crystal	symmetry	case	functional	remark	result
CaMnF5	C2/c	Zn substituting for Mn, 1 in 4	DFT (PBEsol)	not the ground state	total magnetic moment per cell 11 Bohr magnetons; max. atomic spin moment m_s 3.053 Bohr magnetons
BaLa3	R-3m	-	DFT (PBEsol)	-	second-order elastic constant C13 6.43 GPa; second-order elastic constant C33 45.92 GPa; second-order elastic constant C44 11.10 GPa; Voigt-Reuss-Hill Poisson ratio ν_VRH 0.224; v_L (polycrystal) 2.519 km/s; aggregate shear-wave velocity V_S 1.502 km/s
GaPt₆Ti	P4/mmm	-	r2SCAN meta-GGA	-	a 3.919 Å; length of lattice vector c 7.810 Å
Ir₄Fe₄Cr	I4/mmm	-	MACE-MPA-0 (machine-learned potential)	doubtful: the cell and its end members may not have kept one structure	formation energy referenced to the I4/mmm phases of Fe₅Ir₄ and Cr₅Ir₄ -4.270 meV per atom
ZrTaAlC	P63mc	-	r2SCAN+SOC	-	calculated VBM–CBM gap 0.00 eV
Sb₄CuNiC₂S₄	Cm	-	DFT (PBEsol)	-	D(E) averaged from about 0.4 eV below to about 0.4 eV above E_F 0.446 states/eV per atom; formation energy referenced to the P3m1 phases of Sb₂CuCS₂ and Sb₂NiCS₂ 1.358 meV per atom
ordered CaHf₀.₅Zr₀.₅Sb₂	P2/m	neutral Ca vacancy (site 1 of 2), relative to the pure elements, supercell of 32 atoms	MS-PBEl	doubtful: it includes the strain energy of another functional's geometry	formation energy E_f 3.04 eV
germanium(II) iodide	R3̄m	-	rev-vdW-DF2	-	a 4.234 Å; length of lattice vector c 20.79 Å